Ba2Ca2BiPO [No. 107]; r2SCAN+rVV10 and r2SCAN (remark: signs depend on the cell's orientation); piezoelectric strain coefficient (d15) 1.1 pC/N; piezoelectric strain coefficient (d31) -3.6 pC/N; piezoelectric strain coefficient (d33) 7.6 pC/N
Nb2Si2O8(SO4) [No. 9]; r2SCAN (remark: signs depend on the cell's orientation); piezoelectric strain coefficient (d31) 0.0 pC/N; piezoelectric strain coefficient (d32) -0.2 pC/N; piezoelectric strain coefficient (d33) -0.7 pC/N; piezoelectric strain coefficient (d35) 1.5 pC/N
W3MoSe4S4 [No. 187]; r2SCAN+rVV10 and r2SCAN (remark: signs depend on the cell's orientation); piezoelectric strain coefficient (d22) -0.2 pC/N
AgPSe2 [No. 19]; r2SCAN+rVV10 and r2SCAN (remark: signs depend on the cell's orientation); piezoelectric strain coefficient (d14) -1.8 pC/N; piezoelectric strain coefficient (d25) -4.4 pC/N; piezoelectric strain coefficient (d36) -6.1 pC/N
MoTeSe [No. 160]; r2SCAN+rVV10 and r2SCAN (remark: signs depend on the cell's orientation); piezoelectric strain coefficient (d15) -3.4 pC/N; piezoelectric strain coefficient (d22) -5.2 pC/N; piezoelectric strain coefficient (d31) 0.2 pC/N; piezoelectric strain coefficient (d33) -5.6 pC/N
SrLaGa3O7 [No. 35]; r2SCAN (remark: signs depend on the cell's orientation); piezoelectric strain coefficient (d15) -12.8 pC/N; piezoelectric strain coefficient (d24) 7.4 pC/N; piezoelectric strain coefficient (d31) -0.5 pC/N; piezoelectric strain coefficient (d32) 1.0 pC/N; piezoelectric strain coefficient (d33) 0.8 pC/N
Ba5As2O2 [Ima2]; r2SCAN+rVV10 and r2SCAN (remark: signs depend on the cell's orientation); piezoelectric strain coefficient (d15) -8.5 pC/N; piezoelectric strain coefficient (d24) -5.2 pC/N; piezoelectric strain coefficient (d31) -16.3 pC/N; piezoelectric strain coefficient (d32) -4.6 pC/N; piezoelectric strain coefficient (d33) 21.7 pC/N
BiTeO4 [No. 5]; r2SCAN (remark: signs depend on the cell's orientation); piezoelectric strain coefficient (d14) 37.7 pC/N; piezoelectric strain coefficient (d16) -93.2 pC/N; piezoelectric strain coefficient (d21) -3.9 pC/N; piezoelectric strain coefficient (d22) -11.8 pC/N; piezoelectric strain coefficient (d23) 1.5 pC/N; piezoelectric strain coefficient (d25) -7.3 pC/N
LiClO4·3H2O [No. 186]; r2SCAN+rVV10 and r2SCAN (remark: signs depend on the cell's orientation); piezoelectric strain coefficient (d15) -0.1 pC/N; piezoelectric strain coefficient (d31) 0.4 pC/N; piezoelectric strain coefficient (d33) 3.6 pC/N
ε-gallium telluride [No. 187]; r2SCAN+rVV10 and r2SCAN (remark: signs depend on the cell's orientation); piezoelectric strain coefficient (d22) 1.9 pC/N
defect chalcopyrite cadmium indium telluride; r2SCAN+rVV10 and r2SCAN (remark: signs depend on the cell's orientation); piezoelectric strain coefficient (d14) 7.3 pC/N; piezoelectric strain coefficient (d15) 1.4 pC/N; piezoelectric strain coefficient (d31) 1.4 pC/N; piezoelectric strain coefficient (d36) 8.5 pC/N
gallium(III) sulfide [No. 8]; r2SCAN+rVV10 and r2SCAN (remark: signs depend on the cell's orientation); piezoelectric strain coefficient (d11) 6.5 pC/N; piezoelectric strain coefficient (d12) -1.4 pC/N; piezoelectric strain coefficient (d13) -3.6 pC/N; piezoelectric strain coefficient (d15) -1.6 pC/N; piezoelectric strain coefficient (d24) -1.3 pC/N; piezoelectric strain coefficient (d26) -3.8 pC/N
Sr3SnSe4 [No. 25]; r2SCAN+rVV10 and r2SCAN (remark: signs depend on the cell's orientation); piezoelectric strain coefficient (d15) 23.3 pC/N; piezoelectric strain coefficient (d24) -2.2 pC/N; piezoelectric strain coefficient (d31) -2.9 pC/N; piezoelectric strain coefficient (d32) 0.3 pC/N; piezoelectric strain coefficient (d33) 8.9 pC/N
sodium hexafluoroplatinate [No. 150]; r2SCAN (remark: signs depend on the cell's orientation); piezoelectric strain coefficient (d11) 1.5 pC/N; piezoelectric strain coefficient (d14) -0.7 pC/N
InCr(BF4)F2 [No. 1]; r2SCAN+U and HSE06 (remark: signs depend on the cell's orientation); piezoelectric strain coefficient (d31) 3.6 pC/N; piezoelectric strain coefficient (d32) -1.6 pC/N; piezoelectric strain coefficient (d33) -16.4 pC/N; piezoelectric strain coefficient (d34) -11.3 pC/N; piezoelectric strain coefficient (d35) 13.2 pC/N; piezoelectric strain coefficient (d36) 2.2 pC/N
NaMg4(AsO4)3 [No. 122]; r2SCAN (remark: signs depend on the cell's orientation); piezoelectric strain coefficient (d14) -2.3 pC/N; piezoelectric strain coefficient (d36) -1.8 pC/N
LiSi2N3 [No. 36]; r2SCAN (remark: signs depend on the cell's orientation); piezoelectric strain coefficient (d15) 2.3 pC/N; piezoelectric strain coefficient (d24) 0.5 pC/N; piezoelectric strain coefficient (d31) 1.6 pC/N; piezoelectric strain coefficient (d32) 0.7 pC/N; piezoelectric strain coefficient (d33) -2.5 pC/N
ZnMnTe2 [No. 115]; r2SCAN+rVV10 and PBEsol+U (remark: signs depend on the cell's orientation); piezoelectric strain coefficient (d15) 0.7 pC/N; piezoelectric strain coefficient (d31) 1.6 pC/N
Dy3NiGaS7 [No. 173]; r2SCAN and HSE06 (remark: signs depend on the cell's orientation); piezoelectric strain coefficient (d14) 0.3 pC/N; piezoelectric strain coefficient (d15) 3.6 pC/N; piezoelectric strain coefficient (d31) 3.4 pC/N; piezoelectric strain coefficient (d33) -10.6 pC/N
ZrTiS6 [No. 6]; r2SCAN+rVV10 and r2SCAN (remark: signs depend on the cell's orientation); piezoelectric strain coefficient (d11) 0.2 pC/N; piezoelectric strain coefficient (d12) 0.0 pC/N; piezoelectric strain coefficient (d13) 0.0 pC/N; piezoelectric strain coefficient (d15) -1.0 pC/N; piezoelectric strain coefficient (d24) 2.3 pC/N; piezoelectric strain coefficient (d26) 0.3 pC/N
BaHfGe2O7 [C2]; r2SCAN (remark: signs depend on the cell's orientation); piezoelectric strain coefficient (d14) -3.0 pC/N; piezoelectric strain coefficient (d16) 12.8 pC/N; piezoelectric strain coefficient (d21) 0.3 pC/N; piezoelectric strain coefficient (d22) -3.8 pC/N; piezoelectric strain coefficient (d23) -0.1 pC/N; piezoelectric strain coefficient (d25) 2.3 pC/N
RhPS [No. 29]; r2SCAN (remark: signs depend on the cell's orientation); piezoelectric strain coefficient (d15) 1.7 pC/N; piezoelectric strain coefficient (d24) 0.5 pC/N; piezoelectric strain coefficient (d31) 0.7 pC/N; piezoelectric strain coefficient (d32) -0.5 pC/N; piezoelectric strain coefficient (d33) -0.2 pC/N
Cs2Al2As2O7 [No. 44]; r2SCAN (remark: signs depend on the cell's orientation); piezoelectric strain coefficient (d15) -9.2 pC/N; piezoelectric strain coefficient (d24) -9.1 pC/N; piezoelectric strain coefficient (d31) -4.6 pC/N; piezoelectric strain coefficient (d32) -10.8 pC/N; piezoelectric strain coefficient (d33) 14.9 pC/N
Sr3Ca3As4P2 [No. 189]; r2SCAN+rVV10 and r2SCAN (remark: signs depend on the cell's orientation); piezoelectric strain coefficient (d11) -2.8 pC/N
NbP2S8 [P-4n2]; r2SCAN (remark: signs depend on the cell's orientation); piezoelectric strain coefficient (d15) -1.6 pC/N; piezoelectric strain coefficient (d31) -1.3 pC/N
NH4BAsO4F [No. 9]; r2SCAN+rVV10 and r2SCAN (remark: signs depend on the cell's orientation); piezoelectric strain coefficient (d11) 0.1 pC/N; piezoelectric strain coefficient (d12) -0.6 pC/N; piezoelectric strain coefficient (d13) -0.8 pC/N; piezoelectric strain coefficient (d15) 0.3 pC/N; piezoelectric strain coefficient (d24) -0.4 pC/N; piezoelectric strain coefficient (d26) -4.2 pC/N
MnFeV4O12 [No. 5]; r2SCAN+U and HSE06 (remark: signs depend on the cell's orientation); piezoelectric strain coefficient (d34) -4.0 pC/N; piezoelectric strain coefficient (d36) 6.9 pC/N
BaCu2SnS4 [C2]; r2SCAN (remark: signs depend on the cell's orientation); piezoelectric strain coefficient (d34) 4.0 pC/N; piezoelectric strain coefficient (d36) 5.3 pC/N
TeSe [No. 1]; r2SCAN+rVV10 and r2SCAN (remark: signs depend on the cell's orientation); piezoelectric strain coefficient (d31) 5.9 pC/N; piezoelectric strain coefficient (d32) -7.1 pC/N; piezoelectric strain coefficient (d33) 0.5 pC/N; piezoelectric strain coefficient (d34) 3.9 pC/N; piezoelectric strain coefficient (d35) -2.0 pC/N; piezoelectric strain coefficient (d36) -14.8 pC/N
GdY3O6 [No. 5]; r2SCAN and HSE06 (remark: signs depend on the cell's orientation); piezoelectric strain coefficient (d14) 0.0 pC/N; piezoelectric strain coefficient (d16) 0.1 pC/N; piezoelectric strain coefficient (d21) 0.0 pC/N; piezoelectric strain coefficient (d22) 0.2 pC/N; piezoelectric strain coefficient (d23) 0.0 pC/N; piezoelectric strain coefficient (d25) 0.0 pC/N
Li2SrSnS4 [No. 121]; r2SCAN (remark: signs depend on the cell's orientation); piezoelectric strain coefficient (d14) -9.0 pC/N; piezoelectric strain coefficient (d36) -26.3 pC/N
BiZn2SbO6 [No. 146]; r2SCAN (remark: signs depend on the cell's orientation); piezoelectric strain coefficient (d11) 1.4 pC/N; piezoelectric strain coefficient (d14) 1.6 pC/N; piezoelectric strain coefficient (d15) -10.8 pC/N; piezoelectric strain coefficient (d22) -0.6 pC/N; piezoelectric strain coefficient (d31) 3.7 pC/N; piezoelectric strain coefficient (d33) -26.2 pC/N